## Sc4As3Se (Cmmm), (110) surface, ending in half a plane of AsSe over 2 Sc
DFT-r2SCAN results
Δz of surface As (positive away from the slab center): -0.06 angstrom
Δz of surface Se (positive away from the slab center): -0.04 angstrom

## AlTi2O5 (Cmcm), (100) surface, ending in AlTi2O5 over AlTi2O5
DFT-r2SCAN results
WF: 3.24 eV

## orthorhombic barium germanide (Ba7Ge6) (Pnma, orthorhombic), (010) slab, outermost layer half a plane of Ba, subsurface BaGe2
DFT-r2SCAN results
WF: 2.26 eV

## Bi3RuO7 (C2221)
DFT-r2SCAN results
average volume per atom: 14.2 Å^3/atom